DFT results

Compound & Space group & System & Theory & Remark & Formation energy per atom [eV per atom] \\
\hline
La6As3PSe2 & C2/m & - & BEEF-vdW & - & -1.76 \\
Ca8Te3SeH8 & C2/m & - & PBEsol & - & -1.06 \\
niobium diarsenide & C2/m & starting from the C2 structure & MS2 & doubtful: it includes the strain energy of another functional's geometry & -0.62 \\
copper metagermanate & R3c & - & r2SCAN+D3(BJ) & doubtful: it includes the strain energy of another functional's geometry & -1.30 \\
In5AlP4Sb2 & Cm & - & PBEsol & - & -0.15 \\
VRuCoGa & P4mm & - & PBEsol & - & -0.33 \\
Cd2HgS3 & Imm2 & - & PBEsol+D3 & doubtful: it includes the strain energy of another functional's geometry & -0.53 \\
Ce2ZrO6 & P-3m1 & - & MACE-MPA-0 (machine-learned potential) & - & -3.56 \\
Mo2Fe3Ni4 & C2/m & - & PBEsol & - & -0.02 \\
Cu2Nb2O7 & C2/m & - & r²SCAN & - & -2.06 \\
ScNi4Zn & F-43m & - & OFR2 & - & -0.41 \\
IrCoCu2Al6 & P-3m1 & P-3m1 atomic arrangement with 0% mixed pairs & HSE06 & doubtful: it includes the strain energy of another functional's geometry & -0.50 \\